PdCd₇Ag₁₆Ge₈S₃₂ (space group P1), NM calculation | r2SCANh | ρ 4.82 g/cm³